Simulation summary

Formula, Symmetry, Case, Functional, Remark, Result
Ge2 Rh1 Si1 Sr1, "I4mm, #107", "neutral silicon vacancy (V_{Si}), 45-atom cell, chemical potentials of the pure elements", r²SCAN+SOC, doubtful: it includes the strain energy of another functional's geometry, formation energy 1.4 eV
In1 Nb2 Ti2, -, "(010)-oriented slab, around 11 Å in thickness, indices relative to the ordered structure's axes", DFT-PBEsol, -, density of states within about 0.2 eV of the Fermi level 1.259 states/eV per atom